{"formula": "monoclinic Cd₂HgIn₃Sb₃S₃", "sg": "Cm", "xc": "HSE06", "ΔE_mix vs. R3m CdInSbS and R3m HgInSbS [meV per atom]": -1.589}